Calculated properties

gas-phase reaction Ta(allyl)Cl4 → TaCl4 + allyl by a collision-limit estimate on r2SCAN-D4//PBE0-D3(BJ) (remark: not checked against measurements) -> log10 of an upper bound on the high-pressure rate constant in s⁻¹ (200 °C) 1.4, log10 of an upper bound on the high-pressure rate constant in s⁻¹ (300 °C) 4.4, log10 of an upper bound on the high-pressure rate constant in s⁻¹ (400 °C) 6.6
gas-phase reaction SeMe(SiH3) → SeMe + SiH3 by a collision-limit estimate on PBE0-D3(BJ) (remark: not checked against measurements) -> log10 of an upper bound on the high-pressure rate constant in s⁻¹ (200 °C) -15.6, log10 of an upper bound on the high-pressure rate constant in s⁻¹ (300 °C) -9.9, log10 of an upper bound on the high-pressure rate constant in s⁻¹ (400 °C) -5.8
gas-phase reaction BH2I → BH2 + I by a collision-limit estimate on ωB97M-V//PBE0-D3(BJ) (remark: not checked against measurements) -> log10 of an upper bound on the high-pressure rate constant in s⁻¹ (200 °C) -22.8, log10 of an upper bound on the high-pressure rate constant in s⁻¹ (300 °C) -16.0, log10 of an upper bound on the high-pressure rate constant in s⁻¹ (400 °C) -11.2
gas-phase reaction LaCp3(CO) → LaCp3 + CO by a collision-limit estimate on PBE0-D3(BJ) (remark: not checked against measurements; at the collision or kT/h limit) -> log10 of an upper bound on the high-pressure rate constant in s⁻¹ (300 °C) 13.1
the gas-phase reaction Ir(C5Me5)(CO)2 → Ir(CO)2 + C5Me5 by a collision-limit estimate on CCSD(T)//PBE0-D3(BJ) (remark: not checked against measurements; spin-orbit coupling is treated only roughly) -> log10 of an upper bound on the high-pressure rate constant in s⁻¹ (200 °C) -24.1, log10 of an upper bound on the high-pressure rate constant in s⁻¹ (300 °C) -16.4, log10 of an upper bound on the high-pressure rate constant in s⁻¹ (400 °C) -11.0
gas-phase reaction ZnCp2 → ZnCp + Cp by a collision-limit estimate on CCSD(T)//PBE0-D3(BJ) (remark: not checked against measurements) -> log10 of an upper bound on the high-pressure rate constant in s⁻¹ (200 °C) -10.5, log10 of an upper bound on the high-pressure rate constant in s⁻¹ (300 °C) -5.4, log10 of an upper bound on the high-pressure rate constant in s⁻¹ (400 °C) -1.8
the gas-phase reaction Cu(hfac)(PH3) → Cu(hfac) + PH3, hfac: hexafluoroacetylacetonato by a collision-limit estimate on CCSD(T)//PBE0-D3(BJ) (remark: not checked against measurements) -> log10 of an upper bound on the high-pressure rate constant in s⁻¹ (200 °C) 0.4, log10 of an upper bound on the high-pressure rate constant in s⁻¹ (300 °C) 3.2, log10 of an upper bound on the high-pressure rate constant in s⁻¹ (400 °C) 5.2
gas-phase reaction InH3(PMe3) → InH3 + PMe3 by a collision-limit estimate on ωB97M-V//PBE0-D3(BJ) (remark: not checked against measurements) -> log10 of an upper bound on the high-pressure rate constant in s⁻¹ (200 °C) 7.8, log10 of an upper bound on the high-pressure rate constant in s⁻¹ (300 °C) 9.4, log10 of an upper bound on the high-pressure rate constant in s⁻¹ (400 °C) 10.5